Calculated properties

We ran LDA (VWN) on WMo2 [#69] and found that its DOS within ~0.2 eV of EF is 0.560 states/eV per atom and its average band velocity magnitude at EF is 7.567 10⁵ m/s.
We ran PBE on a (10-10)-oriented film of TaMoN2 (around 8 angstroms thick, outermost nitrogen swapped out for phosphorus) and found that its DOS within ~0.2 eV of EF is 0.591 states/eV per atom.
When WGeSi(110) surface [#107] (thickness t = 11.5 Å) is calculated with PBEsol, the DOS within ~0.2 eV of EF is 0.613 states/eV per atom.
When a (100)-oriented film of MgSn (thickness ≈ 11 Å, indices referred to the ordered cell, Ca substituted for the outermost Mg) is calculated with LDA (remark: doubtful), the DOS within ~0.2 eV of EF is 0.521 states/eV per atom.
We ran LDA on TiCo2Hg(110) surface [#225] (thickness t = 6.4 Å) and found that its DOS within ~0.2 eV of EF is 0.831 states/eV per atom.
When NiFe [#187] is calculated with PBEsol, the DOS within ~0.2 eV of EF is 0.931 states/eV per atom, the average band velocity magnitude at EF is 3.161 10⁵ m/s, the spin polarization near EF is -43.94 % and the maximum local spin moment is 2.372 μ_B. Measurements on Fe0.5Ni0.5 (alloy, Fm-3m) find an ordered moment of 2.6 μB (for Fe, neutron diffraction and magnetometry).
We ran PBE+D4 on the (11-20) surface of Al4C2Si [R-3m] (8.9 Å film) and found that its DOS within ~0.2 eV of EF is 0.073 states/eV per atom.
When the (110) surface of AlCu [P4/mmm] (6.0 Å film) is calculated with RPBE+D3, the DOS within ~0.2 eV of EF is 0.362 states/eV per atom.
We ran PBEsol on Au3Ag(010) surface [#12] (thickness t = 7.2 Å) and found that its DOS within ~0.2 eV of EF is 0.300 states/eV per atom.
When In4NAs3 [#160] is calculated with r2SCAN, the DOS within ~0.2 eV of EF is 0.079 states/eV per atom.
We ran PBEsol on the (10-10) surface of InBi [P63/mmc] (3.6 Å film) (remark: doubtful) and found that its DOS within ~0.2 eV of EF is 0.505 states/eV per atom.
We ran PBEsol on Si3CGe2(11-20) surface [#156] (thickness t = 5.5 Å) and found that its DOS within ~0.2 eV of EF is 0.409 states/eV per atom.
When MgZnSe2(110) surface [#123] (thickness t = 10.9 Å) is calculated with PBEsol (remark: doubtful), the DOS within ~0.2 eV of EF is 0.084 states/eV per atom.
When a free-standing 2D crystal of Janus PtSSe [#156] (4 ML) is calculated with r2SCAN (remark: doubtful), the DOS within ~0.2 eV of EF is 0.124 states/eV per atom.
When TaNbC2(010) surface [#12] (thickness t = 4.7 Å) is calculated with PBE, the DOS within ~0.2 eV of EF is 0.590 states/eV per atom.
When TiGeSi(110) surface [#22] (thickness t = 4.2 Å) is calculated with PBEsol (remark: doubtful), the DOS within ~0.2 eV of EF is 0.454 states/eV per atom.